Task: estimate the r2SCAN ΔSCF on r2SCAN+rVV10 geometries result for a C atom (in C6H20HfLaN3O2; bonded to 3 H, N and La) of the adsorbed product of the step La-O-H* + Hf(NMe2)4 → La-O-Hf(NMe2)3* + HNMe2 (earlier: LaCp3 binds at O-H and loses Cp as CpH, then H2O replaces the grafted group's Cp with OH, releasing CpH (twice)) on α-cristobalite SiO2(101) with 4.9 single silanols per nm² (coverage 0.61 per nm²) (remark: its lab check passed, but had no case like this; the product may have lower forms; less sure, as electrons probably drifted into a level that the hole pulls down).
Answer: C 1s BE (vs. E_vac of the adsorbate-free surface, one-point calibration to experiment) 291.75 eV

Q: What does RPBE ΔSCF on r2SCAN+rVV10 geometries give for a C atom (in C2H5; bonded to 2 H and C, and to 2 Rh of the surface) of reacted ZnEt2 (split into C2H5Zn (on Rh) and C2H5 (on Rh)) on bare Rh(111) surface (coverage 1.01 per nm²) (remark: its lab check passed, but had no case like this; other products may be lower)?
A: The Fermi-referenced C 1s XPS binding energy calibrated to a single measured peak is 283.93 eV.

Task: estimate the PBEsol ΔSCF on r2SCAN+rVV10 geometries result for a C atom (bonded to 3 H and C) of intact adsorbed butanal on bare Mo(110) surface (coverage 0.89 per nm²) (remark: its lab check passed, but had no case like this; the hole is probably overscreened in this small cell).
Answer: Fermi-referenced C 1s XPS binding energy calibrated to a single measured peak 285.04 eV

Task: estimate the PBEsol ΔSCF on r2SCAN+rVV10 geometries result for a C atom (in C3H8N; bonded to 3 H and N) of the adsorbed product of the step Hf(NEtMe)4 → Hf(NEtMe)3* + NEtMe* on bare m-HfO₂(1̄11) surface (coverage 0.76 per nm²) (remark: its lab check passed, but had no case like this; the product may have lower forms).
Answer: C 1s BE (vs. E_vac of the adsorbate-free surface, one-point calibration to experiment) 290.10 eV